Relaxed structures from a DFT study of these cases:
- Pt on Si's site with added H near the interface of HfO2/SiO2 on Si0.75Ge0.25(001) strained to Si
- Pt on Si's site near the interface of HfO2/SiO2 on Si0.75Ge0.25(001) strained to Si

They can include metastable forms and reference structures, such as a clean host or a free molecule. Learned potentials proposed many of the starting structures, and made any amorphous part.

A periodic cell (Ge22H5Hf33O130PtSi99, charge -1), relaxed in r2SCAN:
290
Lattice="10.8885 0 0 0 10.8885 0 1.0626 -0.3853 38.1647" pbc="T T T"
O 2.824 2.761 0.051
O 8.294 8.128 0.102
Si 4.028 3.858 0.217
Si 9.457 9.266 0.197
Si 1.578 1.744 0.324
Si 1.98 7.054 0.294
Si 4.05 9.383 0.275
Si 7.188 6.977 0.398
Si 7.484 1.797 0.484
Si 9.124 3.566 0.481
Ge 2.809 0.051 1.536
Si 0.223 8.133 1.491
Si 8.493 0.044 1.629
Si 5.654 2.769 1.593
Si 3.05 5.499 1.633
Ge 5.57 8.176 1.624
Ge 8.284 5.385 1.729
Ge 0.05 2.75 1.758
Si 4.275 1.376 2.929
Ge 1.539 4.206 2.994
Si 9.789 6.787 2.955
Si 1.497 9.516 2.961
Ge 7 9.61 2.966
Si 6.889 4.082 3.121
Si 4.316 6.798 3.102
Si 9.744 1.288 3.165
Ge 8.384 8.156 4.344
Si 5.594 0.044 4.363
Ge 2.912 2.73 4.354
Si 8.317 2.706 4.415
Si 0.181 5.505 4.427
Si 2.888 8.19 4.357
Si 5.627 5.46 4.505
Si 0.232 10.835 4.46
Si 4.26 9.547 5.742
Si 1.559 1.359 5.79
Si 6.957 1.361 5.755
Si 4.236 4.099 5.785
Si 9.703 4.093 5.758
Si 1.544 6.849 5.752
Si 7.022 6.818 5.807
Si 9.72 9.514 5.777
Si 2.934 0.025 7.145
Ge 8.336 -0.004 7.149
Ge 5.595 2.714 7.146
Si 11.057 2.726 7.134
Si 5.635 8.194 7.127
Ge 2.878 5.475 7.163
Si 8.393 5.471 7.162
Ge 11.048 8.141 7.177
Si 9.715 1.376 8.535
Si 1.488 4.094 8.524
Ge 6.987 4.126 8.534
Si 4.295 6.843 8.515
Si 6.985 9.501 8.548
Si 4.259 1.347 8.556
Si 9.704 6.792 8.609
Ge 1.543 9.564 8.552
Si 2.896 2.77 9.848
Si 5.654 -0.006 9.898
Si 11.017 0.009 9.927
Si 5.596 5.486 9.91
Ge 8.307 2.684 9.971
Si 11.061 5.422 9.965
Ge 2.944 8.166 9.964
Si 8.329 8.165 9.961
Si 1.56 1.378 11.152
Si 4.343 4.011 11.231
Si 9.657 4.11 11.322
Si 1.569 6.763 11.334
Si 6.979 6.79 11.322
Si 4.348 9.56 11.297
Si 6.838 1.384 11.359
Si 9.654 9.56 11.361
H 6.527 3.994 11.96
Ge 11.054 2.659 12.546
Ge 2.987 0.129 12.556
Si 3.052 5.447 12.694
Ge 5.681 8.19 12.748
Si 11.1 8.184 12.706
Si 8.255 0.054 12.813
Pt 5.721 2.874 12.776
Ge 8.355 5.494 12.8
Ge 1.593 4.046 13.885
Si 1.652 9.591 13.865
Si 9.755 1.344 14.079
Si 4.394 1.362 14.051
Si 9.786 6.873 14.133
Si 4.265 6.874 14.181
Si 7.038 4.123 14.302
Ge 7.018 9.549 14.355
Si 2.683 2.454 15.221
Si 0.548 0.169 15.292
Si 11 5.224 15.263
Si 3.252 8.732 15.339
Si 8.787 3.022 15.394
Si 5.01 10.409 15.407
Si 5.904 5.804 15.498
Si 8.273 7.891 15.651
O 1.576 1.361 15.752
O 9.954 4.092 15.901
O 7.041 6.879 15.986
H 0.913 5.839 16.346
O 3.077 3.285 16.576
O 8.271 2.196 16.723
O 11.196 10.238 16.711
H 5.258 -0.121 16.837
O 2.467 8.613 16.823
O 5.131 5.451 16.903
O 8.932 8.131 17.154
Si 1.29 9.356 17.67
Si 2.615 3.377 18.113
O 6.504 3.564 18.059
Si 7.891 2.735 18.189
O 10.06 5.931 18.169
O 1.094 3.979 18.264
Si 5.331 4.658 18.276
Si 9.81 7.52 18.372
O 11.24 8.27 18.43
O 9.238 3.498 18.729
O 2.704 1.907 18.763
O 3.849 4.21 18.798
Si 10.53 4.51 18.811
O 1.993 10.261 18.825
O 7.466 1.526 19.158
O 5.957 5.572 19.47
Si 2.08 0.747 19.669
O 9.017 7.732 19.812
O 0.573 1.258 20.041
O 6.675 10.077 20.153
Si 7.541 0.553 20.422
O 10.755 4.771 20.392
O 9.132 0.247 20.626
O 2.928 0.561 21.036
Si 6.386 5.178 20.975
Si 10.406 1.025 21.211
O 7.832 4.533 21.272
Si 9.199 7.983 21.4
Hf 6.003 8.789 21.459
O 5.285 4.142 21.608
O 6.374 6.649 21.688
O 7.078 1.211 21.818
O 3.252 5.749 21.828
O 10.355 8.956 21.781
Hf 9.732 4.462 21.973
O 10.046 2.411 22.059
O 4.154 8.222 22.062
O 7.85 8.555 22.222
O 2.844 3.134 22.328
O 9.333 6.576 22.263
O 1.551 7.692 22.315
Si 3.886 4.353 22.351
O 11.072 0.28 22.495
Si 3.013 7.175 22.534
O 5.404 10.259 22.736
Hf 3.142 1.023 22.936
O 11.292 4.805 23.313
Hf 0.698 9.23 23.292
Hf 7.579 6.615 23.492
O 2.593 9.946 23.456
Hf 6.578 0.836 23.694
O 4.898 1.94 23.741
O 1.596 1.805 23.906
O 3.838 4.585 24.012
O 6.467 4.989 23.987
Hf 10.438 1.534 24.108
O 8.858 4.852 24.122
O 8.411 1.969 24.17
O 3.342 7.191 24.211
O 5.879 7.595 24.217
Hf 1.845 3.818 24.336
Hf 4.444 9.176 24.282
O 11.461 7.82 24.825
Hf 10.426 6.025 24.889
O 10.631 10.595 24.89
O 8.723 7.441 24.951
Hf 5.037 5.907 25.147
O 6.22 10.131 25.053
O 3.718 0.323 25.227
Hf 7.506 3.593 25.171
O 10.996 3.06 25.419
O 1.374 5.469 25.631
O 6.578 1.657 25.706
Hf 4.538 2.184 25.875
O 2.715 3 26.064
O 5.587 3.996 26.098
Hf 2.154 7.305 26.169
O 3.713 8.758 26.19
O 6.694 6.258 26.489
O 3.755 6.007 26.669
O 8.6 9.756 26.683
O 9.785 5.983 26.767
Hf 6.817 -0.257 26.914
Hf 8.293 7.571 26.941
Hf 10.519 10.408 26.943
O 1.452 0.761 27.006
O 1.277 9.107 27.028
O 7.993 3.743 27.067
Hf 3.019 10.46 27.061
O 9.92 1.438 27.193
Hf 0.934 2.7 27.313
O 4.689 0.88 27.514
O 6.486 8.805 27.714
Hf 6.504 4.899 28.05
O 1.942 6.892 28.231
O 9.967 7.93 28.18
O 7.262 1.118 28.351
O 10.386 3.899 28.358
Hf 8.872 2.481 28.535
O 2.232 3.778 28.477
O 4.895 3.658 28.618
Hf 3.374 5.456 28.651
O 8.018 6.155 28.707
Hf 9.949 5.839 28.906
O 5.217 6.375 29.007
O 2.765 9.707 29.027
O 10.613 10.319 29.028
Hf 0.827 8.496 29.135
Hf 5.59 1.866 29.359
O 0.915 1.851 29.501
Hf 5.753 8.314 29.542
O 7.29 3.452 29.559
O 5.404 10.473 29.82
O 3.719 1.493 30.048
O 11.063 6.919 30.268
O 9.271 1.867 30.43
Hf 2.346 2.953 30.354
O 2.895 5.096 30.537
O 7.37 8.185 30.517
Hf 10.889 0.473 30.739
Hf 3.601 10.35 30.678
O 9.525 4.652 30.885
O 4.392 8.455 31.043
O 0.903 9.344 31.043
O 5.836 2.491 31.39
Hf 7.917 3.227 31.55
O 1.935 0.838 31.751
O 1.039 3.67 31.803
Si 10.56 4.486 32.106
Si 7.696 8.383 32.087
O 3.484 3.36 32.224
O 7.056 4.914 32.215
Hf 11.149 7.851 32.298
O 9.866 0.075 32.427
O 2.376 7.195 32.41
O 9.156 7.82 32.35
O 7.448 9.931 32.456
Hf 2.496 5.165 32.613
Si 4.817 2.583 32.665
O 7.787 1.683 32.772
O 11.218 5.794 32.775
O 6.483 7.572 32.902
O 3.195 9.818 32.852
O 4.248 1.095 33.026
Si 8.391 0.226 33.07
Si 2.733 0.457 33.142
O 4.706 5.925 33.085
Hf 4.036 7.932 33.115
O 9.731 3.568 33.198
Si 6.355 5.918 33.234
O 5.425 3.303 33.995
O 11.174 8.71 34.081
O 1.903 0.762 34.453
O 2.423 5.171 34.571
O 7.165 5.817 34.645
O 8.239 0.043 34.691
Si 9.954 3.415 34.865
O 3.395 7.583 34.965
O 11.484 2.866 35.188
O 8.759 2.486 35.392
O 9.615 4.896 35.399
O 9.236 7.45 35.376
O 3.464 2.525 35.457
Si 5.091 2.781 35.524
Si 10.733 8.121 35.514
O 6.167 1.544 35.649
Si 1.932 1.945 35.576
Si 8.466 6.042 35.607
Si 2.417 6.422 35.596
Si 7.78 1.217 35.704
O 11.795 6.952 35.857
O 5.424 3.778 36.768
O 10.795 9.194 36.758
O 1.835 1.256 37.034
O 2.82 5.848 37.061
O 7.851 5.965 37.103
O 8.107 0.753 37.201
H 5.762 9.569 37.228
H 10.676 3.608 37.321
O 4 7.899 37.955

A periodic cell (Ge22H5Hf33O130PtSi99, net moment 1 μB), relaxed in r2SCAN:
290
Lattice="10.8885 0 0 0 10.8885 0 1.0626 -0.3853 38.1647" pbc="T T T"
O 2.837 2.779 0.079
O 8.305 8.147 0.128
Si 4.043 3.877 0.219
Si 9.471 9.283 0.197
Si 1.59 1.76 0.328
Si 1.995 7.071 0.292
Si 4.067 9.402 0.278
Si 7.2 6.991 0.401
Si 7.499 1.814 0.484
Si 9.14 3.584 0.484
Ge 2.825 0.07 1.541
Si 0.239 8.152 1.494
Si 8.511 0.064 1.633
Si 5.673 2.79 1.599
Si 3.066 5.519 1.637
Ge 5.584 8.193 1.629
Ge 8.299 5.401 1.733
Ge 0.063 2.766 1.764
Si 4.292 1.396 2.929
Ge 1.552 4.225 2.994
Si 9.803 6.805 2.955
Si 1.513 9.535 2.965
Ge 7.015 9.628 2.966
Si 6.908 4.102 3.13
Si 4.33 6.819 3.107
Si 9.76 1.305 3.172
Ge 8.399 8.174 4.344
Si 5.611 0.066 4.363
Ge 2.927 2.75 4.354
Si 8.338 2.725 4.423
Si 0.194 5.523 4.429
Si 2.904 8.213 4.363
Si 0.251 -0.035 4.467
Si 5.643 5.483 4.511
Si 4.277 9.576 5.744
Si 1.581 1.379 5.795
Si 6.974 1.379 5.756
Si 4.252 4.117 5.784
Si 9.724 4.112 5.769
Si 7.039 6.84 5.814
Si 1.557 6.867 5.751
Si 9.736 9.53 5.776
Ge 8.356 0.016 7.148
Si 0.198 2.746 7.145
Ge 5.609 2.731 7.145
Si 5.654 8.23 7.128
Si 2.954 0.049 7.158
Ge 2.894 5.495 7.16
Si 8.405 5.484 7.171
Ge 11.062 8.157 7.178
Si 9.74 1.388 8.53
Si 1.523 4.115 8.539
Ge 6.992 4.136 8.542
Si 4.3 6.883 8.496
Ge 1.555 9.583 8.549
Si 4.287 1.372 8.572
Si 9.718 6.806 8.608
Si 7.007 9.534 8.557
Si 5.668 0.017 9.927
Si 11.039 0.028 9.933
Si 2.932 2.787 9.88
Si 5.61 5.543 9.888
Ge 8.333 2.693 9.97
Si 11.078 5.438 9.964
Ge 2.953 8.188 9.964
Si 8.351 8.187 9.958
Si 1.578 1.396 11.167
Si 4.324 4.148 11.245
Si 9.68 4.112 11.312
Si 1.569 6.79 11.328
Si 6.985 6.822 11.309
Si 4.363 9.567 11.309
Si 6.946 1.345 11.389
Si 9.685 9.56 11.357
H 6.341 3.882 11.755
Ge 2.989 0.121 12.563
Ge 11.054 2.657 12.555
Pt 5.633 2.8 12.725
Si 3.009 5.491 12.734
Si 11.105 8.186 12.713
Si 8.296 -0.003 12.847
Ge 8.335 5.48 12.753
Ge 5.68 8.19 12.76
Ge 1.578 4.041 13.903
Si 1.653 9.591 13.889
Si 4.383 1.334 14.112
Si 9.77 1.32 14.084
Si 9.764 6.855 14.102
Si 6.988 4.091 14.197
Si 4.245 6.898 14.197
Ge 7.013 9.516 14.383
Si 0.546 0.162 15.319
Si 2.667 2.46 15.252
Si 10.946 5.207 15.252
Si 8.726 2.975 15.356
Si 3.241 8.737 15.377
Si 5.855 5.759 15.478
Si 5.02 10.388 15.453
Si 8.263 7.835 15.651
O 1.569 1.358 15.769
O 9.846 4.1 15.83
O 7.07 6.758 15.924
H 0.828 5.818 16.356
O 3.067 3.289 16.593
O 8.197 2.187 16.69
O 11.18 10.224 16.721
O 2.449 8.605 16.843
H 5.274 -0.123 16.874
O 5.114 5.413 16.89
O 8.906 8.079 17.147
Si 1.267 9.344 17.698
Si 2.596 3.369 18.136
O 6.479 3.549 18.056
Si 7.862 2.714 18.182
O 10.036 5.903 18.172
O 1.071 3.965 18.253
Si 5.314 4.647 18.289
Si 9.784 7.49 18.386
O 11.212 8.247 18.423
O 9.227 3.464 18.684
O 2.688 1.893 18.763
O 3.829 4.211 18.807
Si 10.507 4.484 18.825
O 1.969 10.254 18.838
O 7.444 1.499 19.139
O 5.948 5.571 19.462
Si 2.065 0.742 19.691
O 8.991 7.72 19.811
O 0.561 1.258 20.051
O 6.662 10.063 20.149
Si 7.526 0.538 20.422
O 10.732 4.738 20.396
O 9.121 0.245 20.608
O 2.922 0.552 21.044
Si 6.383 5.179 20.974
Si 10.386 1.02 21.219
O 7.827 4.522 21.247
Si 9.189 7.98 21.403
Hf 5.993 8.79 21.477
O 5.279 4.145 21.601
O 6.378 6.65 21.681
O 7.069 1.203 21.813
O 3.245 5.744 21.827
O 10.358 8.945 21.757
Hf 9.713 4.453 21.995
O 4.142 8.217 22.048
O 10.028 2.406 22.062
O 7.848 8.561 22.228
O 2.846 3.127 22.328
O 9.318 6.57 22.258
O 1.543 7.685 22.314
Si 3.882 4.351 22.354
O 11.043 0.27 22.501
Si 3.006 7.171 22.533
O 5.385 10.265 22.741
Hf 3.141 1.02 22.952
O 11.286 4.802 23.312
Hf 0.688 9.222 23.29
Hf 7.573 6.624 23.503
O 2.579 9.941 23.456
Hf 6.572 0.837 23.699
O 4.896 1.945 23.747
O 1.585 1.801 23.9
O 3.833 4.585 24.013
O 6.462 4.994 23.984
Hf 10.429 1.527 24.12
O 8.852 4.851 24.119
O 8.403 1.969 24.169
O 3.338 7.192 24.21
O 5.871 7.602 24.209
Hf 1.839 3.815 24.337
Hf 4.432 9.18 24.29
O 11.455 7.816 24.824
Hf 10.422 6.021 24.897
O 10.627 10.589 24.896
O 8.723 7.442 24.954
Hf 5.03 5.909 25.147
O 6.213 10.134 25.055
O 3.709 0.324 25.22
Hf 7.496 3.593 25.175
O 10.992 3.06 25.421
O 1.371 5.467 25.631
O 6.574 1.658 25.709
Hf 4.534 2.187 25.881
O 2.709 2.998 26.063
O 5.58 3.998 26.095
Hf 2.148 7.304 26.172
O 3.707 8.759 26.193
O 6.691 6.258 26.485
O 3.751 6.01 26.671
O 8.594 9.757 26.685
O 9.782 5.982 26.772
Hf 6.81 -0.258 26.919
Hf 8.289 7.574 26.947
O 1.446 0.762 27.01
O 1.271 9.107 27.03
Hf 10.513 10.407 26.95
O 7.988 3.744 27.068
Hf 3.011 10.461 27.064
O 9.915 1.439 27.194
Hf 0.93 2.702 27.318
O 4.682 0.878 27.514
O 6.484 8.803 27.718
Hf 6.5 4.902 28.053
O 1.935 6.89 28.232
O 9.964 7.932 28.182
O 7.257 1.119 28.353
O 10.381 3.9 28.363
Hf 8.867 2.482 28.537
O 2.231 3.778 28.481
O 4.894 3.657 28.617
Hf 3.37 5.458 28.654
O 8.014 6.158 28.71
Hf 9.947 5.841 28.91
O 5.215 6.376 29.009
O 2.761 9.707 29.026
O 10.61 10.321 29.035
Hf 0.825 8.499 29.137
Hf 5.587 1.867 29.363
O 0.914 1.853 29.508
Hf 5.755 8.315 29.548
O 7.289 3.455 29.562
O 5.399 10.471 29.82
O 3.718 1.494 30.056
O 11.059 6.924 30.275
O 9.268 1.868 30.433
Hf 2.346 2.956 30.36
O 2.893 5.1 30.541
O 7.372 8.193 30.525
Hf 10.889 0.477 30.744
Hf 3.595 10.349 30.679
O 9.526 4.654 30.893
O 4.391 8.457 31.048
O 0.91 9.349 31.046
O 5.84 2.492 31.396
Hf 7.917 3.231 31.552
O 1.936 0.844 31.761
O 1.042 3.675 31.811
Si 10.563 4.491 32.112
Si 7.699 8.392 32.094
O 3.489 3.367 32.23
O 7.06 4.917 32.226
Hf 11.152 7.855 32.298
O 9.869 0.08 32.436
O 2.379 7.199 32.418
O 9.159 7.83 32.362
O 7.449 9.94 32.468
Hf 2.5 5.171 32.616
Si 4.82 2.588 32.67
O 7.793 1.694 32.787
O 11.22 5.8 32.781
O 6.486 7.579 32.909
O 3.201 9.825 32.859
O 4.251 1.105 33.044
Si 8.395 0.234 33.078
Si 2.737 0.464 33.148
O 4.71 5.93 33.096
Hf 4.041 7.939 33.116
O 9.739 3.575 33.21
Si 6.36 5.925 33.241
O 5.43 3.311 34.001
O 11.186 8.712 34.087
O 1.912 0.771 34.465
O 2.423 5.179 34.58
O 8.247 0.052 34.702
O 7.171 5.827 34.654
Si 9.962 3.424 34.871
O 3.402 7.593 34.974
O 11.49 2.876 35.207
O 8.771 2.496 35.413
O 9.623 4.904 35.414
O 9.245 7.46 35.393
O 3.473 2.536 35.479
Si 5.099 2.791 35.528
Si 10.744 8.129 35.517
Si 1.94 1.956 35.582
Si 8.475 6.051 35.61
Si 2.424 6.432 35.598
Si 7.789 1.228 35.709
O 6.177 1.557 35.667
O 11.805 6.965 35.882
O 5.433 3.791 36.776
O 10.803 9.207 36.764
O 1.845 1.27 37.047
O 2.835 5.861 37.069
O 7.861 5.978 37.113
O 8.114 0.764 37.213
H 5.784 9.588 37.236
H 10.704 3.638 37.334
O 4.014 7.919 37.967

A periodic cell (Ge22H5Hf33O130PtSi99, charge +1), relaxed in r2SCAN:
290
Lattice="10.8885 0 0 0 10.8885 0 1.0626 -0.3853 38.1647" pbc="T T T"
O 2.855 2.793 0.097
O 8.322 8.16 0.145
Si 4.061 3.892 0.209
Si 9.488 9.294 0.188
Si 1.607 1.774 0.321
Si 2.012 7.082 0.281
Si 4.085 9.416 0.268
Si 7.217 7 0.393
Si 7.518 1.827 0.475
Si 9.161 3.597 0.477
Ge 2.845 0.085 1.535
Si 0.259 8.167 1.488
Si 8.533 0.079 1.627
Si 5.696 2.81 1.595
Si 3.085 5.535 1.632
Ge 5.602 8.206 1.623
Ge 8.318 5.412 1.729
Ge 0.081 2.78 1.762
Si 4.313 1.413 2.918
Si 9.824 6.817 2.945
Ge 1.57 4.241 2.986
Si 1.534 9.549 2.958
Ge 7.034 9.643 2.954
Si 6.932 4.119 3.131
Si 4.348 6.834 3.102
Si 9.781 1.319 3.169
Ge 2.948 2.766 4.346
Ge 8.418 8.187 4.336
Si 5.634 0.085 4.353
Si 8.364 2.74 4.423
Si 0.211 5.537 4.424
Si 2.925 8.23 4.359
Si 0.276 -0.019 4.463
Si 5.664 5.503 4.509
Si 7 1.392 5.748
Si 1.576 6.882 5.741
Si 4.301 9.6 5.734
Si 1.608 1.395 5.791
Si 4.272 4.133 5.776
Si 9.752 4.125 5.772
Si 7.061 6.86 5.813
Si 9.76 9.539 5.764
Ge 8.385 0.028 7.141
Ge 5.631 2.743 7.136
Si 5.679 8.265 7.123
Si 2.98 0.067 7.159
Si 0.234 2.761 7.15
Ge 2.915 5.513 7.151
Si 8.423 5.494 7.17
Ge 11.081 8.169 7.174
Si 9.776 1.39 8.519
Si 1.56 4.136 8.548
Ge 7.005 4.142 8.54
Si 4.31 6.923 8.47
Ge 1.576 9.598 8.539
Si 4.319 1.389 8.574
Si 9.738 6.815 8.599
Si 7.042 9.557 8.559
Si 5.697 0.04 9.942
Si 11.073 0.038 9.938
Si 2.972 2.799 9.893
Si 5.622 5.592 9.853
Ge 8.362 2.688 9.959
Si 11.096 5.452 9.963
Ge 2.969 8.208 9.963
Si 8.378 8.196 9.954
Si 1.612 1.409 11.177
Si 4.321 4.255 11.246
Si 9.703 4.104 11.295
Si 1.577 6.811 11.318
Si 6.994 6.837 11.29
Si 4.392 9.575 11.308
Si 9.724 9.552 11.348
Si 7.043 1.316 11.415
H 6.04 3.646 11.414
Ge 3.043 0.146 12.57
Ge 11.062 2.648 12.558
Pt 5.538 2.696 12.677
Ge 8.29 5.426 12.703
Si 11.123 8.185 12.716
Si 2.978 5.522 12.759
Ge 5.686 8.183 12.761
Si 8.338 -0.062 12.864
Ge 1.572 4.031 13.916
Si 1.681 9.608 13.899
Si 9.784 1.292 14.079
Si 6.892 4.001 14.119
Si 9.737 6.816 14.055
Si 4.418 1.334 14.237
Si 4.232 6.915 14.202
Ge 7.018 9.473 14.398
Si 10.886 5.172 15.229
Si 0.552 0.16 15.334
Si 2.658 2.474 15.293
Si 8.661 2.91 15.32
Si 3.244 8.742 15.408
Si 5.8 5.703 15.459
Si 5.056 10.357 15.518
Si 8.25 7.759 15.635
O 9.731 4.094 15.744
O 1.568 1.358 15.784
O 7.103 6.613 15.834
H 0.728 5.782 16.358
O 3.049 3.311 16.616
O 8.141 2.154 16.664
O 11.169 10.205 16.712
O 2.434 8.595 16.85
O 5.09 5.395 16.886
H 5.327 10.708 16.941
O 8.87 8.013 17.128
Si 1.244 9.329 17.712
O 6.454 3.532 18.025
Si 7.833 2.689 18.171
Si 2.576 3.364 18.167
O 1.048 3.95 18.25
O 10.012 5.871 18.172
Si 5.3 4.632 18.299
Si 9.755 7.455 18.389
O 11.18 8.221 18.396
O 9.21 3.432 18.638
O 2.671 1.876 18.759
O 3.814 4.205 18.824
Si 10.481 4.456 18.835
O 1.94 10.245 18.842
O 7.411 1.48 19.126
O 5.952 5.556 19.452
Si 2.049 0.732 19.706
O 8.967 7.708 19.802
O 11.435 1.254 20.057
O 6.644 10.049 20.145
Si 7.508 0.524 20.42
O 10.705 4.703 20.398
O 9.107 0.244 20.584
O 2.912 0.538 21.046
Si 6.381 5.173 20.975
Si 10.365 1.012 21.223
O 7.821 4.505 21.232
Si 9.179 7.973 21.398
Hf 5.982 8.786 21.491
O 5.272 4.142 21.593
O 6.38 6.647 21.671
O 10.362 8.929 21.726
O 7.06 1.191 21.81
O 3.236 5.734 21.824
Hf 9.695 4.44 22.016
O 4.13 8.208 22.028
O 10.01 2.397 22.063
O 9.304 6.561 22.246
O 7.847 8.563 22.228
O 2.846 3.115 22.324
O 1.534 7.673 22.31
Si 3.877 4.344 22.354
O 11.009 0.254 22.503
Si 2.999 7.163 22.529
O 5.365 10.267 22.743
Hf 3.14 1.011 22.961
O 11.28 4.796 23.309
Hf 0.676 9.209 23.283
Hf 7.569 6.628 23.507
O 2.565 9.931 23.453
Hf 6.565 0.832 23.704
O 4.893 1.945 23.75
O 1.573 1.791 23.889
O 3.826 4.581 24.01
O 6.457 4.995 23.977
Hf 10.419 1.515 24.128
O 8.847 4.846 24.114
O 8.394 1.965 24.167
O 3.334 7.19 24.204
O 5.864 7.605 24.195
Hf 1.832 3.807 24.335
Hf 4.419 9.178 24.295
O 11.45 7.807 24.82
Hf 10.419 6.013 24.901
O 10.623 10.578 24.898
O 8.722 7.438 24.953
Hf 5.024 5.906 25.142
O 6.205 10.13 25.056
O 3.7 0.319 25.212
Hf 7.486 3.589 25.175
O 10.987 3.055 25.419
O 1.369 5.46 25.629
O 6.569 1.654 25.711
Hf 4.529 2.184 25.885
O 2.703 2.99 26.059
O 5.573 3.995 26.087
Hf 2.142 7.298 26.171
O 3.702 8.754 26.193
O 6.688 6.254 26.478
O 3.748 6.007 26.668
O 8.587 9.753 26.685
O 9.778 5.976 26.773
Hf 6.802 -0.264 26.922
Hf 8.285 7.571 26.948
O 1.44 0.758 27.01
O 1.266 9.101 27.028
Hf 10.506 10.401 26.953
O 7.983 3.74 27.065
Hf 3.003 10.457 27.064
O 9.91 1.435 27.19
Hf 0.926 2.698 27.318
O 4.676 0.87 27.511
O 6.483 8.793 27.717
Hf 6.497 4.9 28.051
O 1.929 6.883 28.231
O 9.961 7.929 28.18
O 7.253 1.115 28.352
O 10.377 3.895 28.363
Hf 8.863 2.477 28.535
O 2.23 3.772 28.48
O 4.893 3.648 28.61
Hf 3.366 5.454 28.651
O 8.01 6.157 28.708
Hf 9.943 5.838 28.911
O 5.212 6.369 29.007
O 2.757 9.701 29.023
O 10.606 10.317 29.036
Hf 0.822 8.496 29.135
Hf 5.586 1.863 29.361
O 0.913 1.85 29.509
Hf 5.757 8.309 29.549
O 7.287 3.454 29.561
O 5.395 10.462 29.814
O 3.719 1.488 30.059
O 11.055 6.924 30.276
O 9.264 1.865 30.433
Hf 2.346 2.951 30.359
O 2.893 5.097 30.54
O 7.375 8.194 30.527
Hf 10.888 0.475 30.744
Hf 3.592 10.343 30.674
O 9.527 4.651 30.895
O 4.39 8.45 31.047
O 0.915 9.348 31.044
O 5.843 2.486 31.395
Hf 7.918 3.228 31.548
O 1.938 0.844 31.764
O 1.045 3.674 31.813
Si 10.567 4.49 32.111
Si 7.701 8.395 32.096
O 3.493 3.366 32.23
O 7.065 4.915 32.229
Hf 11.154 7.853 32.291
O 9.872 0.08 32.439
O 2.382 7.198 32.419
O 9.161 7.834 32.37
O 7.449 9.942 32.472
Hf 2.503 5.17 32.613
Si 4.824 2.587 32.668
O 7.797 1.698 32.797
O 11.223 5.799 32.781
O 6.488 7.579 32.91
O 3.207 9.825 32.859
Si 8.398 0.235 33.079
Si 2.743 0.463 33.148
O 4.255 1.108 33.055
O 4.714 5.929 33.099
Hf 4.046 7.938 33.11
O 9.746 3.575 33.214
Si 6.364 5.926 33.24
O 5.437 3.312 33.998
O 11.2 8.709 34.086
O 1.922 0.773 34.47
O 2.424 5.179 34.582
O 8.253 0.054 34.706
O 7.179 5.83 34.656
Si 9.97 3.427 34.869
O 3.409 7.597 34.976
O 11.498 2.879 35.217
O 8.783 2.501 35.425
O 9.633 4.906 35.42
O 9.256 7.464 35.403
O 3.482 2.543 35.492
Si 5.109 2.796 35.522
Si 10.757 8.13 35.513
Si 1.95 1.962 35.578
Si 8.485 6.054 35.603
Si 2.431 6.436 35.592
Si 7.798 1.234 35.707
O 6.186 1.565 35.678
O 11.816 6.971 35.899
O 5.444 3.801 36.772
O 10.813 9.216 36.761
O 1.857 1.28 37.052
O 2.851 5.867 37.068
O 7.875 5.985 37.114
O 8.12 0.769 37.218
H 5.804 9.605 37.231
H 10.736 3.665 37.336
O 4.031 7.933 37.97
